Calculated properties

bare Mo(110), surface Mo atom (bonded to H and 10 Mo, and to C of the adsorbate; 0.1 Å above the adsorbate-free surface's top heavy atom; one of 2 alike) beside reacted C2H4 (split into C2H2 (on Mo) and 2 × H (on Mo)), coverage 0.89 per nm² by r2SCAN+rVV10 (remark: other products may be lower) => Mo–H bond length 1.94 Å, minimum Mo–Mo bond length 2.65 Å, largest bonded Mo–Mo distance 3.20 Å, bond length between surface Mo and adsorbate C 2.27 Å